First-principles data

Formula	Case	Theory	Remark	Ga 1s binding energy shift without final-state effects, relative to the Ga average in the defect-free film [eV]	Initial-state chemical shift of the Ga 1s XPS binding energy from the same atom's defect-free value [eV]
amorphous InGaZnO4 (cooled at 3 K/ps)	Ga atom (bonded to 4 O; 3.61 Å from the defect) at an O vacancy holding one H (charge +1; as H on metal; the missing O was bonded to 2 In, 1 Ga and 1 Zn; nearest metals In at 2.1 Å, Zn at 2.2 Å, Ga at 2.2 Å, In at 2.8 Å and Ga at 3.3 Å)	DFT-r2SCAN	not checked against measurements; a learned potential made the glass; includes a lasting rearrangement of the glass; without the cell's charged background, about 0.2 eV higher per unit of positive charge; with the core hole its sign may differ	-0.04	0.05